Calculated properties

Calculations on a tantalum-for-niobium substitution in V2Nb2TiB6 (Cmmm, #65) (1 out of 8) with LDA yield a DOS near EF (about ±0.4 eV) of 0.267 states/eV per atom. With TM, we obtain for IrPt11Ag4 (Ama2) (far pair) a DOS near EF (about ±0.4 eV) of 0.872 states/eV per atom. With r2SCAN, we obtain for Pd substituting for Au (site 1 of 2) in Au3Ag12Cu (P4/mmm) (1 in 6) a DOS near EF (about ±0.4 eV) of 0.279 states/eV per atom. Calculations on ZnIr3V2 (P4/mmm, #123) with HISS yield a DOS near EF (about ±0.4 eV) of 0.582 states/eV per atom. Calculations on a neutral Al vacancy in Y3IrNi2Al3 (P31m) (27-atom cell) with r2SCAN yield a DOS near EF (about ±0.4 eV) of 0.713 states/eV per atom. With r2SCAN+SOC, we obtain for a neutral aluminum-on-palladium antisite in Al3PdTa2 (P6_3/mmc, #194) (supercell size: 36 atoms) a DOS near EF (about ±0.4 eV) of 0.327 states/eV per atom. Calculations on LiMoOsAl (F-43m) with r2SCAN yield a DOS near EF (about ±0.4 eV) of 0.179 states/eV per atom. With r2SCAN+rVV10+SOC, we obtain for a neutral W vacancy (site 3 of 3) in Ta2W3S9Se (R3m) (45-atom cell) a DOS near EF (about ±0.4 eV) of 0.314 states/eV per atom. Calculations on a tungsten-for-tantalum substitution in TaSc2MgN4 (P2/m, #10) (1 out of 4) with r2SCAN+SOC yield a DOS near EF (about ±0.4 eV) of 0.166 states/eV per atom. With PBEsol, we obtain for Au2CaSiGe (Fmm2, #42) a DOS near EF (about ±0.4 eV) of 0.300 states/eV per atom and an E_mix (ref. CaAu2Ge2 and CaAu2Si2, both I4/mmm) of -0.047 meV/atom. Calculations on an oxygen-for-nitrogen substitution in MoHf4C3N2 (R-3m, #166) (1 out of 6) with LDA yield a DOS near EF (about ±0.4 eV) of 0.272 states/eV per atom. Calculations on Mg substituting for Ti in Ti2ZnN (P63/mmc) (1 in 16) with SOGGA11 yield a DOS near EF (about ±0.4 eV) of 0.558 states/eV per atom.